Calculated properties

formula	system	method	remark	segregation energy from the same sort of site in bulk TiSi2 (negative if bound) (most stable site) [eV]
Mn substituting for Si at the (113) twin boundary in C54 TiSi2	solute coverage 1.4 nm⁻², axes a < b < c	PBEsol	not checked against measurements	-2.38